Q: What does r2SCAN give for potassium aluminum tungstate (KAlW2O8) in P-3m1?
A: The r2SCAN electronic dielectric constant is 2.83.

Task: estimate the r2SCAN result for HfTh3O8 (221) in Pm-3m (remark: perhaps lowered by a distortion).
Answer: surface energy γ 1.02 J m-2

Q: What does r2SCAN give for RhLi4H5 in I4/m (face: (0 0 1))?
A: The A({001})/A_total from the Wulff construction is 0.0 %.

Task: estimate the r2SCAN, of the electrons alone, at long wavelengths result for Ga2ZnY2O7 in Pnnm.
Answer: birefringence Δn 0.006 and index of refraction (n) 1.971

Task: estimate the PBEsol result for the (001) surface of RbLa4InTe4 in P2/m.
Answer: surface energy γ 0.36 J m-2

Task: estimate the r2SCAN result for Ti2TaSn2C2 in P-3m1.
Answer: net magnetic moment μ 0.00 μB per atom

Q: What does r2SCAN give for ZnFe9 (001) in Cmmm?
A: The surface energy γ is 1.71 J m-2.

Task: estimate the r2SCAN result for TaHo3O7 in P1.
Answer: shear modulus 83 GPa and E-modulus 214 GPa

Q: What does HSE06 give for PdZn15Sr8O24 in Pm?
A: The net magnetic moment μ is 0.00 μB per atom.

Q: What does r2SCAN give for Zr2Hf2Si7P in P-1?
A: The mass density is 6.35 g/cm^3, the cohesive energy (E_coh) is 5.65 eV/atom and the electronic density of states at the Fermi level N(E_F) is 0.186 per eV per atom.

Q: What does r2SCAN+rVV10 give for LaCa2N2 in P-3m1?
A: The mean surface energy of the equilibrium morphology is 0.68 J m-2, the flatness of the crystal's equilibrium form is 1.46, the elongation ratio of the Wulff shape is 1 and the formation energy of a 5-nanometer particle is -1.044 eV/atom.

Q: What does r2SCAN+rVV10 give for Si3Te4 in R-3m?
A: The interlayer sliding barrier is 2.46 meV/Å^2 and the interlayer slip barrier (harder-to-shear interface if there are two) is 2.46 meV/Å^2.